Calculated properties

* clean Cu(111) surface, inhibitor layer of pyridine (bound by pyridine → C5H4N* + ½ H2), 1.48 nm² cell: RPBE//r2SCAN+rVV10 (remark: r2SCAN+rVV10 missed its lab check on layers' densities and losses; the full layer is unfavourable at 200 °C and 100 Pa) saturation coverage (until sites run out or further molecules gain over 0.5 eV less than the first) 3.4 molecules per nm²
* β-N4Si3, Pt on the Si site (Pt_Si): G0W0@r2SCAN + r2SCAN relaxation energies (remark: spin-orbit coupling matters here, and is left out; less sure for a partly filled d or f shell; a charge may not be stable; the carriers may be the host's own; the host's gap may be too narrow; not converged with the cell's size; not checked against measurements) transition level above valence band (+2/+1) 0.18 eV
* cuprite (Cu2O), Sn on the Cu site (Sn_Cu): HSE06 distance from the Sn atom to its nearest neighbour, O (charge +1) 2.20 Å, displacement of the Sn atom from the lattice site (charge +1) 0.04 Å, distance from the Sn atom to its nearest neighbour, O (charge 0) 2.27 Å, displacement of the Sn atom from the lattice site (charge 0) 0.01 Å, distance from the Sn atom to its nearest neighbour, O (charge -1) 2.30 Å, displacement of the Sn atom from the lattice site (charge -1) 0.01 Å
* OH-terminated m-ZrO2(-111) (4.5 bridging OH nm⁻²), Cl atom (bonded to Hf; one of 2 alike) of intact adsorbed HfCl4, coverage 0.75 per nm²: r2SCAN ΔSCF on r2SCAN+rVV10 geometries (remark: its lab check passed, but had no case like this; a bond of the surface opens) core-level Cl 2p3/2 binding energy (from the vacuum level of the adsorbate-free surface, calibrated to one measured line) 203.04 eV
* the gas-phase reaction SiH3(NEt2) → SiH3(NHEt) + C2H4: PBE0-D3(BJ) magnitude of the transition state's imaginary frequency 966 cm-1, C-H distance in the transition state (breaking bond) 1.751 Å, N-C distance in the transition state (breaking bond) 1.601 Å, N-H distance in the transition state (forming bond) 1.130 Å
* a-InGaZnO4, O atom (neighbours Zn at 1.97 Å (which has 4 O), Zn at 2.04 Å (3 O), Zn at 2.07 Å (4 O), In at 2.13 Å (5 O); 2.78 Å from the defect) at an O vacancy (charge 0; the missing O was bonded to 1 Ga and 2 Zn; nearest metals Zn at 1.6 Å, Ga at 1.7 Å, Zn at 1.8 Å, Zn at 2.7 Å and Zn at 3.3 Å), 1 eV broadening, energy scale calibrated to ZnO's measured peak: r2SCAN with half a core hole (remark: not checked against measurements; a learned potential made the glass) peak cross-section of the O K-edge absorption (1st of 4 peaks) 1.07 Mb, peak cross-section of the O K-edge absorption (2nd of 4 peaks) 1.12 Mb, peak cross-section of the O K-edge absorption (3rd of 4 peaks) 0.50 Mb, peak cross-section of the O K-edge absorption (4th of 4 peaks) 0.49 Mb
* alpha-quartz SiO2 in P3221, vacancy of Si, charge -3, spin 1/2, about C1 symmetry, nucleus: Si with 4 O at 1.61 to 1.62 Å, part of the defect, 3.88 Å from the atom with the most spin: r2SCAN on HSE06 geometries (remark: HSE06, which gave the structure, may spread the hole too far; the isotropic part lacks core polarization) isotropic ²⁹Si hyperfine coupling a 0.03 MHz, axial ²⁹Si hyperfine coupling b (A∥ = a + 2b) -0.22 MHz
* SF4/C54-TiSi2(001), clean surface, coverage 0.64 per nm², reacted: split into S (on Si and Ti), 3 × F (on Ti) and F (on Si and Ti), 4 S-F bonds opened: r2SCAN+rVV10 (remark: not checked against measurements; the thin slab distorts; the surface is metastable, as it has a lower form) reactive adsorption energy from the gas (negative if exothermic) -12.44 eV
* hexagonal GaN, interstitial W atom (W_i), net spin 1 μB at charge +3 and 2 μB at charge +2, in a metastable form at charge +3: r²SCAN (remark: the carrier changes its orbital on the way; from an extrapolated curve; such barriers missed their lab check, and real ones can be far lower) classical capture barrier from the configuration-coordinate curves (electron capture at charge +3) 0.29 eV, classical capture barrier from the configuration-coordinate curves (hole capture at charge +2) 0.02 eV
* the gas-phase reaction BMe2(NHEt) → BHMe2 + HN=CHMe: CCSD(T)//PBE0-D3(BJ) (remark: not checked against measurements) reaction enthalpy at 298 K 224.0 kJ/mol
* isolated neutral Xe–Ir diatomic system, lowest electronic state found, the interaction energy over the bare nuclei's repulsion: scalar-relativistic r2SCAN (remark: not checked against measurements; lacks spin-orbit coupling, which matters here) screening function (2 Å apart) 0.000111, screening function (2.2 Å apart) 3.36e-05, screening function (2.4 Å apart) 1.13e-05, screening function (2.6 Å apart) 1.18e-06, screening function (2.8 Å apart) -6.4e-06
* Hg substituting for Al at the Σ5 (210)[001] symmetric tilt grain boundary in fcc Al, one Hg atom per 0.18 nm² of boundary, pulled along its normal at 0 K with the lateral lattice held, 32-site bicrystal 4.0 Å across at its narrowest with boundaries 15 Å apart: r²SCAN (remark: not checked against measurements; usually a few % past an instability) ideal tensile strength (the highest normal stress) 6.6 GPa
* In-Ga-Zn oxide (amorphous, 1:1:4 metal atomic ratio), O atom (neighbours Ga at 1.86 Å (which has 4 O), Zn at 2.07 Å (4 O), Zn at 2.09 Å (4 O), In at 2.19 Å (5 O); 2.15 Å from the defect) at an O vacancy (charge 0; the missing O was bonded to 1 In, 1 Ga and 1 Zn; nearest metals In at 1.9 Å, Zn at 2.0 Å, Ga at 2.0 Å, Zn at 3.2 Å and Zn at 3.3 Å): HSE06 ΔSCF on r2SCAN geometries (remark: not checked against measurements; a learned potential made the glass; it may ionize in a larger cell) core-level O 1s binding-energy shift (relative to its element's mean in the defect-free film) 0.45 eV
* CHCCHCHCHO_ads on molybdenum (110): RPBE//rev-vdW-DF2 (remark: the same calculation in rev-vdW-DF2 missed its lab check on binding energies) harmonic free energy of adsorption at 10 Pa (200 °C) -2.84 eV, harmonic free energy of adsorption at 10 Pa (300 °C) -2.50 eV, harmonic free energy of adsorption at 10 Pa (400 °C) -2.17 eV
* anatase TiO2:Sc,Ta (1 Sc and 1 Ta at Ti sites, 8-formula-unit cell), lowest arrangement found, stress-free, space group P-42m: DD-PBE0 on r2SCAN+rVV10 geometries (remark: not checked against measurements) computed band gap 3.59 eV
* gaseous SbO2F, name: fluorodioxoantimony: ωB97M-V//ωB97X-D3(BJ) (remark: not checked against measurements) vertical ionization energy 11.96 eV, adiabatic ionization energy 11.47 eV, vertical electron affinity 2.08 eV, adiabatic electron affinity 3.50 eV
* fluorinated alpha-Al2O3(0001), 10.2 F/nm², reaction Al* + 3 F* + CO(g) → Al vacancy + AlF3(CO)(g) at a top Al atom (originally bonded to 3 F and 3 O), in a rebuilt form of the surface, 1.37 nm² cell: HSE06-D3(BJ)//r2SCAN+rVV10 (remark: not checked against measurements; the starting site has a lower form; the surface has many rebuilt forms, and lower ones may exist) overall reaction energy per atom removed 3.85 eV
* clean Ru(0001) surface, reaction [CHO2]* + HfCl4 → Cl* + [CHO2]HfCl3* at a full inhibitor layer of HCOOH (bound by HCOOH → CHO2* + ½ H2; 7.6 per nm²), 1.57 nm² cell, gas at 10 Pa: transition-state theory on rev-vdW-DF2//r2SCAN+rVV10 (remark: not checked against measurements; from a constrained structure, not a true saddle; the top may be a constrained point on the way into the layer; with estimated vibrations) Arrhenius activation energy of the reaction from the adsorbed state (250 °C) 0.52 eV, log10 of the rate constant of the reaction from the adsorbed state in s⁻¹ (250 °C) 8.1, log10 of the reverse rate constant in s⁻¹ (250 °C) 5.4, log10 of the forward rate per site in s⁻¹, ignoring the reverse reaction (250 °C) 0.8
* gaseous TiCl(OMe)3, name: chlorotrimethoxotitanium: ωB97M-V without VV10//ωB97X-D3(BJ) (remark: not checked against measurements) mean static electronic polarizability 15.8 Å³
* zincblende CSi, Ca on the Si site (Ca_Si), charge +1, 3 unpaired electrons, no free-carrier scattering, 1e20 defects/cm³, 300 K, relaxation-time approximation: HSE06 (partly with r2SCAN force constants) + T-matrix and Boltzmann transport (remark: the same calculation in r2SCAN missed its lab check on dopants that give free carriers; the defect's scattering is probably a little low; leaves out scattering by the defect's spin or reorientation; may not be converged in the phonon mesh; from a small supercell, whose images affect the defect strongly) phonon frequency (below which 50% of the heat is carried) 5.8 THz, phonon mean free path (below which 50% of the heat is carried) 160 nm
* amorphous HfO2/amorphous In3GaZn2O8 heterostructure, Zn atom (bonded to 3 O at 1.98 to 2.13 Å and 1 Ga at 2.48 Å; 3.0 Å from the defect's centre; 1.3 Å into the amorphous In3GaZn2O8 from the interface) at an O vacancy with added H (charge +1; 0.4 Å into the amorphous HfO2 from the interface) in a stack: HSE06 ΔSCF (remark: atoms' shifts narrowly missed their lab check; one small model of the interface; atoms move off their sites; the passivant doesn't stay bonded at the defect) core-level Zn 2p binding-energy shift (relative to the mean line inside the amorphous In3GaZn2O8 without the defect) 0.16 eV
* non-resonant production of the Te⁺/Br⁻ ion pair by electron impact on gaseous TeBr: PBE0-D3(BJ)//ωB97X-D3(BJ) (remark: not checked against measurements) thermochemical threshold energy at 0 K 8.06 eV
* the gas-phase dissociative ionization e⁻ + SiH3I → SiH2I + H⁺ + 2 e⁻: CCSD(T)//ωB97X-D3(BJ) (remark: not checked against measurements) thermochemical threshold energy at 0 K 17.41 eV
* TiOCl⁺ formation from gas-phase TiOCl2 (e⁻ + TiOCl2 → TiOCl⁺ + Cl + 2e⁻): PBE0-D3(BJ)//ωB97X-D3(BJ) (remark: not checked against measurements) thermochemical threshold energy at 0 K 12.56 eV